DFT results

[GGA-PBEsol] cubic Ca2ScTaO6 (Fm-3m, No. 225): heat of formation = -3.17 eV per atom
[HSE] orthorhombic V2Al (Cmcm, No. 63) (remark: doubtful: it includes the strain energy of another functional's geometry): heat of formation = -0.24 eV per atom
[RPA@r2SCAN] trigonal Ag2Si3 (P-3m1, No. 164): heat of formation = 0.51 eV per atom
[AM05] rhombohedral Ca3SeO6 (R-3, No. 148) (remark: doubtful: it includes the strain energy of another functional's geometry): heat of formation = -2.16 eV per atom
[BEEF-vdW] rhombohedral InGaTe3 (R3m, No. 160): heat of formation = -0.19 eV per atom
[PET-OMat-S (machine-learned potential)] trigonal MoPt2Se3Te3 (P3m1, No. 156) (remark: doubtful: it includes the strain energy of another functional's geometry): heat of formation = -0.26 eV per atom
[GGA-PBEsol] NaBa2O6Br (Fm-3m): heat of formation = -1.57 eV per atom
[HSE] cubic Sn2C (Fm-3m, No. 225): heat of formation = 1.58 eV per atom
[PET-OMat-S (machine-learned potential)] orthorhombic LuAuSnS3 (Cmcm, No. 63): heat of formation = -1.02 eV per atom
[RPA@r2SCAN] rhombohedral ZnTiH6 (R-3m, No. 166): heat of formation = 0.41 eV per atom
[DFT-LDA] orthorhombic MgPbS2 (Pmc21, No. 26) (remark: doubtful: it includes the strain energy of another functional's geometry): heat of formation = -0.93 eV per atom
[r²SCAN] rhombohedral Mg3Pb4S3Se4 (R3m, No. 160): heat of formation = -0.99 eV per atom